First-principles data

At the r2SCAN+rVV10 level, H₂Si₂O₃ (R3̄, no. 148) shows an E_f of -1.93 eV per atom. According to r2SCAN meta-GGA, Cs₃TaSe₆ (P1, no. 1) has an E_f of -1.07 eV per atom. According to r2SCAN meta-GGA, PdZn2 (P6222) has an E_f of -0.42 eV per atom. Experimentally, Bi2Ge3Te6 (R-3m) has a formation enthalpy of -234 kJ/mol. According to r2SCAN+D4, Bi₂Ge₃Te₆ (R3m, no. 160) has an E_f of -0.11 eV per atom.